First-principles data

With DFT (r2SCAN), we obtain for Hf2Co2SiGe3 (#38) a density of states within about 0.2 eV of the Fermi level of 0.414 states/eV per atom.
Calculations on W2MoS5Te (P3m1) with r²SCAN+D3(BJ) yield a lattice constant a of 3.226 Å, a lattice constant c of 19.02 Å, a density of 7.281 g/cm³ and a mean distance to the nearest neighbour of 2.443 Å.
Calculations on PdAuSn6 (#148) with hybrid DFT (HSE06) yield a volume of 25 Å³/atom.
Calculations on Gd2S3-type Y2O3 (P = 10 GPa) with HSE12 yield a computed smallest direct gap of 4.679 eV. In the lab, Y2O3 (Ia-3) at ambient pressure shows a band gap of 5.6 eV (approximate value).
With DFT-PBEsol, we obtain for NiPt5Zn4 (P4/mmm) (remark: without LO-TO splitting) a highest zone-center phonon of 237 cm-1.
With PBEsol+DMFT, we obtain for Mn2IrCo2PdGa2 (#115) (+2.4% (001) biaxial strain) a largest lasting moment of a d shell in the paramagnet of 3.689 μB and a largest instantaneous moment of a d shell of 3.828 μB.
With LDA+U, we obtain for FeOI (P2/c) a volume of 20 Å³/atom.
With DFT-PBEsol, we obtain for Mg2Ge3ZnS6 (P2/m) a formation energy of -0.7 eV/atom.
Calculations on CdHgZnSe3 (#156) (using the CdHgZnS3 cell parameters) with DFT-PBEsol yield a mean distance to the nearest neighbour of 2.431 Å and a mean distance from the Se site to its 4 nearest neighbours of 2.472 Å.
With DFT (r2SCAN), we obtain for tetragonal BaO2 (#139) a bulk modulus of 78 GPa. In experiments on it, the bulk modulus is 105 GPa.
Calculations on Mg2MnWO6 (#14) (in the ferromagnetic phase) with hybrid DFT (HSE06) yield a magnetic moment of 0.5 μB/atom.
With rev-vdW-DF2, we obtain for SiS2 (P63/mmc) a density of states within about 0.2 eV of the Fermi level of 0.149 states/eV per atom and an energy relative to the I4/mcm structure of 484.7 meV/atom.
With DFT-PBEsol, we obtain for Mo2SnGe (R3m) a formation energy of 0.2 eV/atom.
Calculations on Y4ZnPdAu2Al8 (#8) (uniaxial [001] strain of +3%) with DFT (r2SCAN) yield a density of states within about 0.4 eV of the Fermi level of 0.346 states/eV per atom, an energy relative to the unstrained cell of 7.876 meV/atom and a uniaxial stress, positive in tension of 4.312 GPa.
Calculations on Mg4PdAu2 (#166) with DFT (r2SCAN) yield a lattice constant a of 4.526 Å, a lattice constant c of 22.00 Å, a density of 7.627 g/cm³ and a mean distance to the nearest neighbour of 2.750 Å.
Calculations on TiV5Cr2 (#139) with DFT (r2SCAN) yield a bulk modulus of 196 GPa.